Computed values

At the r²SCAN+D3(BJ) level, C12H12O4 [C2/m] (under 4.5 GPa pressure) shows a d_max from H to its first coordination shell of 1.085 Å and a relative change in volume ΔV/V0 of -15.25 %.

At the r²SCAN+D3(BJ) level, C6H12AgN2O8 [P-1] (under 8 GPa pressure) shows a d_max from H to its first coordination shell of 1.086 Å and a relative change in volume ΔV/V0 of -19.58 %.

At the r²SCAN+D3(BJ) level, C9H5N [P-1] (under 2 GPa pressure) shows a d_max from H to its first coordination shell of 1.083 Å and a relative change in volume ΔV/V0 of -12.30 %.